Calculated properties

(100) HfNb$_3$Ti$_2$C$_6$ surface (C2/m), 13.3 Å film by AM05 → density of states within about 0.2 eV of the Fermi energy 0.359 states/eV per atom
GaAlSb2 (Cm), (010) surface, 8.4 Å film by DFT-r2SCAN (remark: doubtful) → density of states within about 0.2 eV of the Fermi energy 0.382 states/eV per atom
(100) BaFe$_2$PAs surface (I4mm), 7.7 Å film by WC (remark: doubtful) → density of states within about 0.2 eV of the Fermi energy 1.521 states/eV per atom
HfNiSi2 (Pmn21), (100) surface, 5.7 Å film by DFT-PBE → density of states within about 0.2 eV of the Fermi energy 0.595 states/eV per atom